{"compound": "SrSnF6", "space_group": "#166", "method": "PBEsol", "remark": "doubtful: the cell is unstable against strain in DFT", "elastic tensor component C11 [GPa]": 71.16, "elastic tensor component C12 [GPa]": 69.33, "elastic tensor component C13 [GPa]": 35.04, "elastic tensor component C33 [GPa]": 120.2, "elastic tensor component C44 [GPa]": 12.87}